Computed values

| Crystal | Space group | Functional | Atomic volume [Å^3/atom] |
|---|---|---|---|
| BaCo2NbN3 | Cc | DFT-r2SCAN | 14.6 |
| Mg2HgO3 | P-1 | r²SCAN+rVV10 | 12.3 |
| Y2WN4 | I4/mmm | DFT-r2SCAN | 13.1 |
| CaCu6O8 | Fm-3m | DFT-r2SCAN | 12.8 |
| CaIr5 | P6/mmm | DFT-r2SCAN | 17.3 |
| CuMgCdInSe4 | I-4 | r²SCAN+rVV10 | 25.7 |
| MnWSiS6 | Pc | r²SCAN+rVV10 | 21.8 |
| PrZrCl7 | P-1 | r²SCAN+rVV10 | 27.5 |